When interstitial Te in ordered BeTe0.6Se0.4 (I-4m2, tetragonal) is calculated with r2SCAN with HSE06 band edges (remark: further charges may be stable), the number of unpaired electrons in the +2 charge state is 0.00, the number of unpaired electrons in the 0 charge state is 0.00 and the number of unpaired electrons in the -1 charge state is 1.
We ran r2SCAN with HSE06 band edges on a Sn-on-N antisite in Sn2O(CN2) (Pccn, orthorhombic) and found that its number of unpaired electrons in the +3 charge state is 0.00, its number of unpaired electrons in the +1 charge state is 0.00, its number of unpaired electrons in the 0 charge state is 1 and its number of unpaired electrons in the -1 charge state is 0.00.
We ran r2SCAN+rVV10 with HSE06 band edges on P on W's site in 2H-WS2 (P63/mmc) and found that its number of unpaired electrons in the 0 charge state is 1 and its number of unpaired electrons in the -1 charge state is 0.00.
When Ba on Cs's site in Cs2CdSn3Se8 (P212121) (site 4a at 0.24 0.18 0.16) is calculated with r2SCAN+rVV10 with HSE06 band edges (remark: further charges may be stable), the number of unpaired electrons in the +1 charge state is 0.00 and the number of unpaired electrons in the 0 charge state is 1.